compound; case; method; no. of unpaired e⁻ (charge +1); no. of unpaired e⁻ (charge -2); no. of unpaired e⁻ (charge -3); no. of unpaired e⁻ (charge -4)
stannite Cu2ZnSiTe4; silicon monovacancy (V_Si); r2SCAN+rVV10 with HSE06 band edges; 1; 0.00; 1; 0.00